Crystal; Symmetry; Case; Theory; Remark; Result
WFe2Ni; P4/mmm, no. 123; Co incorporated on the Fe sublattice, substituted fraction x = 1/16; r²SCAN; doubtful; "density of states within about 0.4 eV of the Fermi energy 0.646 states/eV per atom; spin polarisation of the electronic states near the Fermi level -15.57 %; net μ_spin per cell 14.92 μB; maximum site-projected spin moment 1.942 μB"
Ti3NbGe5Si3; P2, no. 3; Bi incorporated on the Ge sublattice (next to 4 Ge, 1 Nb, 5 Si and 4 Ti), substituted fraction x = 1/15; optB86b-vdW; doubtful: it includes the strain energy of another functional's geometry; substitution energy E_sub 1.79 eV
TiWCr2N2; P4mm; (110) surface, 8.3 Å film; PBEsol; -; surface energy per unit area 2.10 J m-2
Hf2Zn2Ga; Cmmm, no. 65; (110) surface plane, 12.0 Å thick film; HSE06; -; electron work function 3.72 eV
HfRuSb; F-43m; neutral Hf-on-Sb antisite, 24-atom cell; SOGGA; -; density of states within about 0.4 eV of the Fermi energy 0.831 states/eV per atom
LuRhSn; P31m, no. 157; Ag incorporated on the Rh sublattice (next to 6 Lu and 3 Sn), substituted fraction x = 1/9; r²SCAN; -; "a 7.619 Å; lattice parameter c 3.615 Å; average distance from the impurity site to the 9 nearest atoms 2.983 Å; change in cell volume per atom 0.905 %"
LaAuAl3Ga3; P4mm, no. 99; -; r²SCAN; -; mean atomic volume 19.7 Å^3/atom
Ca2MgCu2; P-3m1; Al substituting for Mg, 1 in 6; r²SCAN; -; density of states within about 0.4 eV of the Fermi energy 0.627 states/eV per atom